DFT results

[DFT-r2SCAN] InAg9Mg2 (space group P4/mmm, no. 123): cell volume per atom = 17.8 Å3/atom
[DFT-r2SCAN] AuAgLaGe2 (space group I-4m2, no. 119): cell volume per atom = 20.9 Å3/atom
[r2SCAN+U] Cr3Ba5O12F (space group P63, no. 173): cell volume per atom = 17.6 Å3/atom
[r2SCAN+rVV10] K3La2ScTe6 (space group C2/m): cell volume per atom = 36.3 Å3/atom
[DFT-r2SCAN] TlNbF6 (space group R-3): cell volume per atom = 19.3 Å3/atom
[r2SCAN+rVV10] Rb3CuHg2Cl9 (space group P-3m1): cell volume per atom = 26.5 Å3/atom
[r2SCAN+rVV10] UFrSe2 (space group P63/mmc, no. 194): cell volume per atom = 34.5 Å3/atom
[DFT-r2SCAN] RuLa3 (space group Cmcm, no. 63): cell volume per atom = 31.6 Å3/atom
[DFT-r2SCAN] Ga10PdBa2 (space group I4/mmm, no. 139): cell volume per atom = 21.0 Å3/atom
[r2SCAN+rVV10] C24H38Cu4I6N4O4 (space group P-1, no. 2): cell volume per atom = 11.2 Å3/atom
[DFT-r2SCAN] LaWB4 (space group Pbam): cell volume per atom = 11.6 Å3/atom
[DFT-r2SCAN] BaAt2O7H2 (space group C2/c, no. 15): cell volume per atom = 14.7 Å3/atom